Calculated properties

crystal; symmetry; functional; mean nearest-neighbour distance of Te [Å]; mean nearest-neighbour distance of S [Å]
Ga2Te2S3; C2/m; r2SCAN+D3(BJ); 2.534; 2.473